Calculated properties

Crystal, Symmetry, Method, States at the Fermi level [per eV per atom]
Ag1 Al3 Sc12, P4/mmm, DFT (r2SCAN), 0.91